Computed values

Compound  Symmetry  Case  Theory  Remark  Result
1T-SnSe2  P-3m1  In substituting for Sn, 1 in 9  PBEsol0  doubtful  net spin magnetic moment per cell 1 Bohr magnetons
orthorhombic ordered Sn0.75Ge0.25O2  Pmmm, #47  N_O defect (site 4 of 4), 1 of 16 replaced  SCAN  -  net spin magnetic moment per cell 1 Bohr magnetons; largest single-site spin moment (m_max) 0.626 Bohr magnetons